formula; symmetry; functional; result
YBr₄O(ClO₂); No. 7; r2SCAN+rVV10; "lowest zone-center optical phonon frequency 24 cm-1; frequency of the highest optical mode at the Γ point (LO–TO splitting included) 794 cm-1"
Na₂B₂Se₇; No. 15; r2SCAN+rVV10; "lowest zone-center optical phonon frequency 39 cm-1; frequency of the highest optical mode at the Γ point (LO–TO splitting included) 683 cm-1"
NaNbI₂Cl₆; No. 2; r2SCAN+rVV10; "lowest zone-center optical phonon frequency 25 cm-1; frequency of the highest optical mode at the Γ point (LO–TO splitting included) 378 cm-1"
TlReO4; I41/a; r2SCAN+rVV10; "lowest zone-center optical phonon frequency 40 cm-1; frequency of the highest optical mode at the Γ point (LO–TO splitting included) 985 cm-1"
PbGe₂Br₃Cl₃; No. 1; r2SCAN+rVV10; "lowest zone-center optical phonon frequency 30 cm-1; frequency of the highest optical mode at the Γ point (LO–TO splitting included) 293 cm-1; total width Δω of the hyperbolic spectral ranges 209 cm-1; ω_min of the polar optical modes 30 cm-1"
orthorhombic Sr₂Si; -; r2SCAN+rVV10; "lowest zone-center optical phonon frequency 63 cm-1; frequency of the highest optical mode at the Γ point (LO–TO splitting included) 257 cm-1; average frequency of the IR-active modes 126 cm-1"
tetragonal TlS; No. 140; r2SCAN+rVV10; "lowest zone-center optical phonon frequency 12 cm-1; frequency of the highest optical mode at the Γ point (LO–TO splitting included) 304 cm-1"
AgSCN; No. 12; r2SCAN+D4; "lowest zone-center optical phonon frequency 41 cm-1; frequency of the highest optical mode at the Γ point (LO–TO splitting included) 2212 cm-1"
lead indium chloride PbInCl₃; No. 161; r2SCAN+rVV10; "lowest zone-center optical phonon frequency 37 cm-1; frequency of the highest optical mode at the Γ point (LO–TO splitting included) 237 cm-1; average frequency of the IR-active modes 68 cm-1"
potassium lithium beryllium fluoride K₂Li₂Be₃F₁₀; No. 18; r2SCAN+rVV10; "lowest zone-center optical phonon frequency 51 cm-1; frequency of the highest optical mode at the Γ point (LO–TO splitting included) 982 cm-1"
KMgBr3; P63/mmc; r2SCAN+rVV10; "lowest zone-center optical phonon frequency -31 cm-1; frequency of the highest optical mode at the Γ point (LO–TO splitting included) 346 cm-1"
thallium lead chloride TlPbCl₃; No. 161; r2SCAN+rVV10; "lowest zone-center optical phonon frequency 36 cm-1; frequency of the highest optical mode at the Γ point (LO–TO splitting included) 247 cm-1; average frequency of the IR-active modes 81 cm-1"